First-principles data

formula & symmetry & method & lowest optical-branch frequency at the BZ center (negative for an imaginary mode) [cm⁻¹] \\
\hline
MgY2Sc & P4/mmm & PET-MAD-S 1.6 (machine-learned potential) & 87.49 \\
WMo8 & No. 139 & GGA-PBEsol & 126.0 \\
Ga2Sn2Bi & No. 127 & PET-OMAD-S (machine-learned potential) & 17.58 \\
SrAg2AlSe4 & No. 23 & PET-OMAD-S (machine-learned potential) & 40.02 \\